Simulation summary

crystal & space group & case & method & remark & result & observed \\
\hline
alpha-tungsten disilicide & - & (101) facet & PBE & - & surface energy σ 2.10 J m-2 & - \\
CdCs3Cl5 & I4/mcm, #140 & - & r²SCAN+rVV10 & - & formation enthalpy -2.05 eV atom⁻¹ & - \\
OsNb3 & P4/mmm, #123 & - & r²SCAN & - & magnetic moment per atom 0.00 Bohr magnetons per atom & - \\
InAs–GaAs alloy (47% GaAs) doped with Zn to 10^19.3 cm⁻³, grown at 850 °C, anion share 0.2 and a hydrogen partial pressure of 10^−1 bar, with a post-growth anneal at 400 °C & - & - & VASP (PBEsol) & in holes, at the solubility limit & doping limit in cm⁻³ (log10) 20.46 & - \\
LiCo3O6 & C2/m & - & r²SCAN+U & - & maximum local magnetic moment 1.04 μB; magnetisation μ_0M 0.00 T; FM stabilisation energy against the most favourable competing order -19 meV per magnetic atom & - \\
Zn2TeSe & R3m, #160 & - & r²SCAN+rVV10 & - & formation enthalpy -0.65 eV atom⁻¹ & - \\
GaIn3P2As2/AlGaAsSb (cation first, ε = −0.9% in AlGaAsSb) & - & - & PBEsol & - & magnitude of the lattice strain in the barrier layer 0.442 % & - \\
Y6Ca2S7 & Fm-3m, #225 & - & r²SCAN+rVV10 & - & computed band gap E_g 0.00 eV & - \\
tetragonal yttrium fluorosulfide & - & - & r²SCAN & - & mass per unit volume 4.78 g/cm^3; formation energy with respect to competing phases -17 meV atom⁻¹; cohesive energy per atom 6.00 eV atom⁻¹ & density = 4.79 g/cm³ (tetragonal PbFCl type, X-ray density) \\
Ru3Sc4Li & P4/mmm, #123 & - & r²SCAN & - & formation enthalpy -0.48 eV atom⁻¹ & - \\
Zr3YN5 & Cm, #8 & - & r²SCAN & - & formation enthalpy -1.83 eV atom⁻¹ & - \\
melilite-type barium magnesium disilicate & - & - & r²SCAN & - & mass per unit volume 4.24 g/cm^3; formation energy with respect to competing phases -18 meV atom⁻¹; cohesive energy per atom 6.14 eV atom⁻¹ & Ba2MgSi2O7 (phase not stated): density = 4.26 g/cm³ (Eu-doped) \\
GdOI & P4/nmm, #129 & - & r²SCAN+rVV10 & - & maximum local magnetic moment 6.85 μB; magnetisation μ_0M 0.00 T; FM stabilisation energy against the most favourable competing order -5 meV per magnetic atom & - \\
Bi2MgO6 & P42/mnm & - & r²SCAN & - & mass per unit volume 7.81 g/cm^3; formation energy with respect to competing phases 14 meV atom⁻¹; cohesive energy per atom 3.98 eV atom⁻¹ & - \\
ReLiN2 & P63/mmc, #194 & - & HSE06 & - & computed band gap E_g 0.81 eV & - \\
tantala & I41/amd, #141 & - & r²SCAN & - & magnetic moment per atom 0.00 Bohr magnetons per atom & - \\